Computed values

Within ωB97M-V//ωB97X-D3(BJ), the gas-phase dissociation SiH(OEt)3⁺ → SiH(OEt)2⁺ + OEt (remark: not checked against measurements; a structure keeps a stray imaginary mode) is found to have a 0 K dissociation energy of 1.78 eV. the reaction Ru(EtCp)(dmpd)(g) + chd(g) → Ru(s) + cyclo[C(CHCH3)CHCHCHCH](g) + cyclo[CH2CH2CH2CH2CHCH](g) + 2 CH3CCH(g) + 1/2 C2H4(g) (chd: 1,3-cyclohexadiene, dmpd: 2,4-dimethylpentadienyl) was studied in r2SCAN+rVV10//rev-vdW-DF2 (remark: this method missed its lab check, putting depositions too far uphill), where its electronic contribution to the reaction energy equals 3.99 eV, its ΔG at 200 °C with each gas at 1 bar equals 1.54 eV, its ΔG at 300 °C with each gas at 1 bar equals 1.08 eV and its ΔG at 400 °C with each gas at 1 bar equals 0.62 eV. the gas-phase dissociative ionization e⁻ + SnHEt → SnH⁺ + C2H5 + 2 e⁻ was studied in r2SCAN-D4//ωB97X-D3(BJ) (remark: not checked against measurements), where its thermochemical threshold at 0 K equals 9.36 eV. Within r²SCAN, Rh on Hf's site in monoclinic HfO2 in P21/c (net spin 2 μB at charge +1 and 1 μB at charge 0) (remark: the spin is unsure; such values missed their lab check) is found to have a FWHM at 0 K of the luminescence from electron capture by a centre of charge +1 of 0.44 eV. SiOCH(CH3)2 adsorbed on Si/Ti-terminated C54-TiSi2(131) (axes a < b < c) was studied in rev-vdW-DF2, where its Bader charge on the adsorbate (net) equals -0.35 e, its adsorption-induced work function change at a coverage of one adsorbate per 1.11 nm² equals -0.44 eV and its highest adsorbate normal-mode frequency (harmonic approximation) equals 3020 cm^-1. The band of the skeletal bend at Si bonded to C and three O (mixed with the skeletal bend at C bonded to two C and Si; skeletal bend at CH bonded to two C; one mode per cell) at the reacting site after the step O-H* + SiPh(OMe)3 → O-SiPh(OMe)2* + MeOH on low-cristobalite SiO2(101) (single-silanol coverage: 4.9 nm⁻²) (computational cell 1.6 nm² in area) was studied in PBEsol (remark: not checked against measurements; the product may have lower forms; rough, from few k-points), where its in-plane IR intensity per cell (x + y) equals 17 km/mol. A surface Al atom (bonded to 6 Ni and 4 Al, and to Br of the adsorbate; level with the adsorbate-free surface's top heavy atom) beside reacted HBr (split into Br (on Al and Ni) and H (on Ni)) on bare NiAl(110) (coverage 1.08 per nm²) was studied in RPBE ΔSCF on r2SCAN+rVV10 geometries (remark: its lab check passed, but had no case like this; other products may be lower), where its XPS chemical shift of Al 2p3/2 from the substrate component equals 0.38 eV. Within r2SCAN+rVV10, one fluorine atom on free-standing single-layer hexagonal BN containing a single boron vacancy (translocation transition state) (remark: within the noise) is found to have a harmonic wavenumber of the guest with the sheet held still (3rd highest mode, negative if imaginary) of -87 cm-1. gaseous Sb(CF3) (name: (trifluoromethyl)antimony) was studied in ωB97M-V without VV10//ωB97X-D3(BJ), where its dipole moment μ equals 2.42 D. The single Shockley stacking fault (1SSF) (4,2) on the (0001) plane of SiC in P63mc, #186 (polytype 6H, Zhdanov indices towards the silicon face, free hole carrier density 2×10²⁰ cm^-3) was studied in HSE06 on r2SCAN geometries (remark: not checked against measurements), where its fault energy per unit area equals 1.9 mJ/m². Within PBEsol, In5Bi3 in I4/mcm (r2SCAN structure) (remark: without dispersion, so weakly bound layers or chains may lie too far apart) is found to have an average Fermi velocity of 6.21 ×10⁵ m/s. ScPdSn in P-62c, #190 (r2SCAN lattice parameters and atomic positions) was studied in PBEsol + Boltzmann transport with a constant mean free path (remark: the same calculation in r2SCAN missed its lab check; so anisotropic that a polycrystal's value can lie far from the mean), where its apparent carrier concentration from the magnitude of the mean Hall coefficient at 295 K equals 1.66 ×10²² cm⁻³ and its μ_H(295 K) per nm of mean free path equals 0.941 cm2/V·s. a free pair of neutral silicon and rhenium atoms (lowest-lying state found, measured from the free-atom dissociation limit) was studied in scalar-relativistic MP2 (remark: not checked against measurements; lacks spin-orbit coupling, which matters here), where its energy relative to the separated atoms at R = 1.8 Å equals -0.570 eV and its energy relative to the separated atoms at R = 2 Å equals -2.045 eV. Within ωB97X-D3(BJ), gaseous OsF2⁺ (sextet, cation of: osmium difluoride) is found to have a zero-point vibrational energy of 0.105 eV. Within r2SCAN+rVV10, the reaction GeH4(g) + Cl* → H* + GeH3Cl(g) (exchange with a surface group; the two bonds swap partners) at a surface Si atom on Cl-covered Si0.5Ge0.5(001)-2×1, strained to the lattice of Si (−2.0%) (2.36 nm² cell) (remark: not checked against measurements; one random arrangement of the alloy) is found to have an activation energy with respect to the adsorbed reactant of 1.53 eV, a transition state energy with respect to the isolated reactants of 1.41 eV, an E_b,rev referenced to the adsorbed products of 1.21 eV and an effective energy barrier including the desorption step (largest climb from any state to any later state) of 1.53 eV. An O atom (bonded to 4 In at 2.10 to 2.43 Å) in amorphous InGaO_x (In/Ga = 2/1) (defect-free quenched configuration #1) was studied in HSE06 on r2SCAN geometries (remark: such values missed their lab check; a learned potential made the glass), where its ¹⁷O QCC (C_Q) equals 2.70 MHz. Within scalar-relativistic r2SCAN, a free pair of neutral ruthenium and gold atoms (lowest-lying state found, measured from the free-atom dissociation limit) (remark: not checked against measurements) is found to have an energy relative to the separated atoms at R = 0.9 Å of 428.5 eV, an energy relative to the separated atoms at R = 1 Å of 261.2 eV, an energy relative to the separated atoms at R = 1.1 Å of 162.5 eV, an energy relative to the separated atoms at R = 1.2 Å of 102.8 eV, an energy relative to the separated atoms at R = 1.3 Å of 65.62 eV and an energy relative to the separated atoms at R = 1.4 Å of 41.55 eV. the gas-phase reaction AlMe2(CF3) → AlMe(CF3) + Me was studied in ωB97M-V//PBE0-D3(BJ) (remark: not checked against measurements), where its bond dissociation energy at 298 K (as an enthalpy) equals 359.6 kJ/mol, its Δ_rG (298 K, 1 bar) equals 317 kJ/mol, its Δ_rG (500 K, 1 bar) equals 286 kJ/mol and its Δ_rG (700 K, 1 bar) equals 255 kJ/mol. Within ωB97X-D3(BJ), gaseous TaClBr4⁻ (doublet, anion of: tetrabromochlorotantalum) is found to have a Ta partial atomic charge (Hirshfeld) of 0.35 e, a Cl partial atomic charge (Hirshfeld) of -0.20 e, a least positive Hirshfeld partial charge among the bromine atoms of -0.33 e, a maximum Br partial atomic charge (Hirshfeld) of -0.24 e, a Ta Hirshfeld spin population of 0.78 and a Cl Hirshfeld spin population of 0.00. Within rev-vdW-DF2//r2SCAN+rVV10, the reaction P (adatom) + Si (top layer) → P (top layer) + Si (adatom) (an adatom's exchange into the top layer) on clean Si0.75Ge0.25(001)-(2×1) surface of a layer commensurate with the silicon lattice (−1.0% in-plane strain) (slab model with a 2.36 nm² lateral cell) (remark: not checked against measurements; one random arrangement of the alloy) is found to have a reaction energy (ΔE_rxn) of 0.08 eV and a ΔE_r to the product at the lowest-energy site found of 0.06 eV. Within HSE06 (relaxed in HSE06), an O vacancy holding two H in amorphous InGaZnO4 of low density (4.75 g/cm³) (mean over sites, Fermi level at the conduction band minimum, against ½O2 and ½H2) (remark: a learned potential made the glass; not checked against measurements) is found to have an E_form, charge state +2 of 3.29 eV and an E_form, charge state 0 of 3.57 eV. Within PBEsol, tetragonal (P42/nmc) Hf0.5Zr0.5O2 (clamped to the polar phase's (101) plane at +1% biaxial strain, in its own lowest orientation, one quasi-random Hf16Zr16O64 cell) (remark: not checked against measurements) is found to have a shortest lattice parameter of the pseudocubic cell of 5.059 Å, a middle pseudocubic lattice parameter of 5.085 Å and a pseudocubic long-axis length of 5.187 Å. An O atom (bonded to 2 In and 1 Ga; to 3 In and 1 Ga without the defect; 1.90 Å from the defect) at an O vacancy (charge +2; the missing O was bonded to 2 In and 1 Ga; nearest metals In at 2.5 Å, In at 2.6 Å, Ga at 2.9 Å, Ga at 3.1 Å and In at 3.5 Å) in amorphous InGaO_x (In/Ga = 3/1) was studied in r²SCAN (remark: not checked against measurements; a learned potential made the glass; without the cell's charged background, about 0.2 eV higher per unit of positive charge; with the core hole its sign may differ), where its initial-state ΔBE(O 1s) vs. the O mean in the defect-free film equals 0.39 eV and its O 1s BE shift (initial state only, same atom, defective minus pristine) equals 0.12 eV. Within B2GP-PLYP-D3(BJ)//ωB97X-D3(BJ), the gas-phase dissociative ionization e⁻ + BMe2(NSi2H6) → BMe2 + NSi2H6⁺ (rearranged) + 2 e⁻ (remark: not checked against measurements) is found to have a thermochemical threshold at 0 K of 11.46 eV. the gas-phase dissociation Si(NMe2)(OMe)⁺ → Si(NMe2) + OCH3⁺ (rearranged) was studied in ωB97M-V//ωB97X-D3(BJ) (remark: not checked against measurements), where its 0 K dissociation energy equals 3.66 eV. Within harmonic transition-state theory on r2SCAN+rVV10//rev-vdW-DF2, the reaction RhCl(CO)2* + Zn* → Rh(CO)2* + ZnCl* on the Rh(111) surface (remark: the same calculation in rev-vdW-DF2 missed its lab check on barriers; close to its periodic image, so may depend on the cell's size; a lower path, on which other bonds change too, may exist; the slab's lower magnetic state isn't used) is found to have a log10 of the forward rate constant in s⁻¹ at 200 °C, per site at unit coverages of 7.7, a log10 of the forward rate constant in s⁻¹ at 300 °C, per site at unit coverages of 8.7, a log10 of the forward rate constant in s⁻¹ at 400 °C, per site at unit coverages of 9.4 and a base-10 logarithm of the per-site reverse rate constant in s⁻¹ at 300 °C and unit coverages of 7.7. Within scalar-relativistic r2SCAN, a free pair of neutral beryllium and lead atoms (energetically lowest electronic state obtained) is found to have a highest occupied one-electron energy level at an internuclear separation of 0.15 Å of -7.32 eV, a highest occupied one-electron energy level at an internuclear separation of 0.2 Å of -7.28 eV, a highest occupied one-electron energy level at an internuclear separation of 0.25 Å of -7.19 eV, a highest occupied one-electron energy level at an internuclear separation of 0.3 Å of -6.91 eV, a highest occupied one-electron energy level at an internuclear separation of 0.35 Å of -6.65 eV and a highest occupied one-electron energy level at an internuclear separation of 0.4 Å of -6.52 eV. Within r2SCAN+rVV10, polar orthorhombic (Pca21) HfO2 with Sm on 6.25% of the cation sites and compensating vacancies on 1.56% of the O sites (stress-free, one quasi-random Hf30Sm2O63 cell, uniform polarization reversal with oxygen crossing the cation planes, through Pbcm) (remark: 4f levels left out) is found to have a volume per cation site at the transition state of 32.93 Å^3 and a calculated energy gap (at the transition state) of 3.84 eV. Within B3LYP-D4/C-PCM, the aqueous cleavage of the B-O bond of B(OH)F-OSi(OH)3 (a cluster model of borosilicate glass) by HF2⁻ (3 further explicit waters, etchant at 1 mol/L, associative path) (remark: this method missed its lab check) is found to have a Gibbs free energy increase at 25 °C between the two points that define the ωB97M-V barrier of 60.9 kJ/mol. (dimethylamino)dimethyl(3,3,3-trifluoropropyl)silane adsorbed on clean Mo(110) (1.12 nm² of surface per supercell) was studied in r2SCAN+rVV10, where its dipole moment change per cell upon adsorption (positive end outward = positive) equals 0.78 e Å, its ΔΦ equals -1.28 eV, its ΔZPE for adsorption equals -0.03 eV and its harmonic adsorption entropy at 250 °C and 1 bar equals -227 J/(mol K). Within DD-r2SCAN, S on O's site in monoclinic ZrO2 in P21/c (on the O site with 3 Zr neighbours at a mean 2.09 Å, net spin 1 μB at charge +1 and 0 μB at charge 0) (remark: it has rearranged away from the named sites; one charge is never the lowest (negative U); such values missed their lab check) is found to have a FWHM at 0 K of the luminescence from electron capture by a centre of charge +1 of 0.63 eV. Interstitial H next to interstitial H in HfZrO4 in Pc (polar orthorhombic phase, Hf and Zr in alternate (001) planes, charge -1, spin 1/2, about C1 symmetry, nucleus: H with 1 H at 0.82 Å, 2 Zr at 2.10 to 2.53 Å and 1 Hf at 2.31 Å, part of the defect, 2.1 Å from the atom with the most spin) was studied in HSE06 (remark: this charge is never the stable one), where its ¹H Fermi contact coupling equals 154 MHz, its ¹H anisotropic hyperfine constant b (A∥ = a + 2b) equals 9.95 MHz, its net spin within the atom's Voronoi cell equals 0.165 electrons, its PAW-sphere s spin population of the atom equals 0.039 electrons and its integrated p spin density inside the atomic PAW sphere equals 0.005 electrons.